{"compound": "SiHCl₂ on Si-terminated tetragonal MoSi₂(112) with 6.5 preadsorbed Br atoms per nm²", "system": "in-plane cell area 1.24 nm²", "method": "RPBE//rev-vdW-DF2", "remark": "the same calculation in rev-vdW-DF2 missed its lab check on clean surfaces; the surface itself rearranges; the layer rearranges into a higher form than its reference, and a lower one may exist; an adsorbed state may be short-lived; the layer has a lower arrangement that the search missed", "change in adsorption energy relative to the clean surface (positive = weaker binding) [eV]": 1.89}
{"compound": "SiCl₄ on Ni/Si-terminated NiSi(111) at an EtCp precoverage of 1.9 per nm²", "system": "in-plane cell area 1.54 nm²", "method": "r²SCAN+rVV10//rev-vdW-DF2", "remark": "the same calculation in rev-vdW-DF2 missed its lab check on clean surfaces; the clean surface's cell may differ in width", "change in adsorption energy relative to the clean surface (positive = weaker binding) [eV]": -0.03}
{"compound": "SiH3CH3 adsorbed on Ru/Si-terminated CsCl-type RuSi(110) precovered with 7.2 Cl per nm²", "system": "0.97 nm² cell", "method": "r²SCAN+rVV10//rev-vdW-DF2", "remark": "the same calculation in rev-vdW-DF2 missed its lab check on clean surfaces; the layer rearranges into a higher form than its reference, and a lower one may exist; it may split as it lands", "change in adsorption energy relative to the clean surface (positive = weaker binding) [eV]": 0.80}
{"compound": "SiH₃SiH₂SiH₂ adsorbed on Si-terminated TaSi₂(10-12) precovered with 7.9 Br per nm²", "system": "in-plane cell area 1.53 nm²", "method": "rev-vdW-DF2", "remark": "this method missed its lab check on clean surfaces; the surface itself rearranges; the layer rearranges into a higher form than its reference, and a lower one may exist; an adsorbed state may be short-lived; the layer has a lower arrangement that the search missed; may include a further rebuilding of the surface", "change in adsorption energy relative to the clean surface (positive = weaker binding) [eV]": 1.62}
{"compound": "adsorbed AlCl₃ on a NiAl(110) surface terminated by aluminum and nickel and already carrying 2.4 acetylacetonate ligands per square nanometer", "system": "1.64 nm² cell, acac: acetylacetonate", "method": "RPBE//rev-vdW-DF2", "remark": "the same calculation in rev-vdW-DF2 missed its lab check on clean surfaces; the clean surface's cell may differ in width", "change in adsorption energy relative to the clean surface (positive = weaker binding) [eV]": 0.71}
{"compound": "CH₂ on the methylcyclopentadienyl-modified Ir(111) slab (initial MeCp surface density 1.9 per nm²)", "system": "in-plane cell area 1.61 nm²", "method": "rev-vdW-DF2", "remark": "this method missed its lab check on clean surfaces; an adsorbed state may be short-lived; the clean surface's cell may differ in width", "change in adsorption energy relative to the clean surface (positive = weaker binding) [eV]": 0.11}
{"compound": "CHOH adsorbed on Rh(111) precovered with 2.5 Me-amd per nm²", "system": "1.57 nm² cell, Me-amd: N,N'-dimethylacetamidinate", "method": "RPBE//rev-vdW-DF2", "remark": "the same calculation in rev-vdW-DF2 missed its lab check on clean surfaces; the clean surface's cell may differ in width", "change in adsorption energy relative to the clean surface (positive = weaker binding) [eV]": 0.08}
{"compound": "O₂ adsorbed at Ru(10-15) with 1.2 nm⁻² of pre-adsorbed chd", "system": "1.69 nm² cell, chd: 1,3-cyclohexadiene", "method": "optB88-vdW//rev-vdW-DF2", "remark": "the same calculation in rev-vdW-DF2 missed its lab check on clean surfaces; an adsorbed state may be short-lived; it may split as it lands; the clean surface's cell may differ in width", "change in adsorption energy relative to the clean surface (positive = weaker binding) [eV]": 0.15}
{"compound": "MoOCl4 adsorbed on Si-terminated Mo3Si(110) precovered with 7.4 Cl per nm²", "system": "1.35 nm² cell", "method": "rev-vdW-DF2", "remark": "this method missed its lab check on clean surfaces; the layer rearranges into a higher form than its reference, and a lower one may exist; it binds differently on the clean surface", "change in adsorption energy relative to the clean surface (positive = weaker binding) [eV]": 2.36}
{"compound": "CH₃ on CoSi(100) with mixed Co/Si termination and a Me-amd precoverage of 3.2 per nm²", "system": "1.56 nm² cell, Me-amd: N,N'-dimethylacetamidinate", "method": "rev-vdW-DF2", "remark": "this method missed its lab check on clean surfaces; the layer has a lower arrangement that the search missed; the clean surface's cell may differ in width", "change in adsorption energy relative to the clean surface (positive = weaker binding) [eV]": 0.23}
{"compound": "MoH2Cp2 adsorbed on Mo(321) precovered with 10.8 H per nm²", "system": "in-plane cell area 1.67 nm²", "method": "rev-vdW-DF2", "remark": "this method missed its lab check on clean surfaces; an adsorbate's ring lies on the surface, and has nearly left its metal; it may split as it lands", "change in adsorption energy relative to the clean surface (positive = weaker binding) [eV]": 1.42}
{"compound": "AlH₃(N(CH₃)₃)* on Al/Rh-terminated RhAl(110) precovered with 3.0 CH₂CHCH₂ nm⁻²", "system": "in-plane cell area 1.01 nm²", "method": "r²SCAN+rVV10//rev-vdW-DF2", "remark": "the same calculation in rev-vdW-DF2 missed its lab check on clean surfaces; it may split as it lands", "change in adsorption energy relative to the clean surface (positive = weaker binding) [eV]": 0.86}
{"compound": "Al(CH₃)₂Cl on acac-precovered (2.5 nm⁻²) Al-terminated RuAl(100)", "system": "1.61 nm² cell, acac: acetylacetonate", "method": "RPBE//rev-vdW-DF2", "remark": "the same calculation in rev-vdW-DF2 missed its lab check on clean surfaces; the clean surface's cell may differ in width; it binds differently on the clean surface", "change in adsorption energy relative to the clean surface (positive = weaker binding) [eV]": 0.74}
{"compound": "SiH₂I adsorbed on Ni-terminated δ-Ni₂Si(100) (axes b < a < c) precovered with 5.7 Cl per nm²", "system": "in-plane cell area 1.05 nm²", "method": "rev-vdW-DF2", "remark": "this method missed its lab check on clean surfaces; a pose with a barely broken bond is lower; an adsorbed state may be short-lived", "change in adsorption energy relative to the clean surface (positive = weaker binding) [eV]": 0.52}